{"compound": "clean (110)-oriented RuAl surface", "system": "surface Ru atom (bonded to H, 6 Al and 4 Ru; 0.1 Å above the adsorbate-free surface's top heavy atom; one of 2 alike) beside reacted BuSH (split into C4H9S (on Ru) and H (on Ru)), surface concentration Γ = 1.00 nm⁻²", "method": "r2SCAN ΔSCF on r2SCAN+rVV10 geometries", "remark": "its lab check passed, but had no case like this; other products may be lower", "ΔBE(Ru 3d5/2) vs. the substrate peak [eV]": -0.06, "Ru 3d5/2 XPS shift due to initial-state effects, measured from the substrate's own peak [eV]": 0.03, "Ru 3d5/2 core-level shift from the substrate line (final-state part only) [eV]": -0.09}